In the lab, unstrained HfTiO4 (Pbcn) shows a density of 7.21 g/cm³. Calculations on HfTiO4 [P21/m] (+1.2% biaxial strain in the (010) plane) with PBE yield a length of lattice vector a of 6.164 Å, a cell length b of 3.613 Å, a c of 7.010 Å, a density of 6.653 g/cm³, a mean nearest-neighbour (NN) spacing of 1.916 Å and a d_min(Ti–first shell) of 1.753 Å.

With MS2, we obtain for D022 NbAl3 [I4/mmm] (+2.25% biaxial strain in the (001) plane) a near-Fermi-level density of states (DOS, window half-width ≈ 0.2 eV) of 0.125 states/eV per atom, a ΔE vs. the undeformed cell of 15.96 meV per atom and an average in-plane normal stress (+ tensile, − compressive) of 6.856 GPa.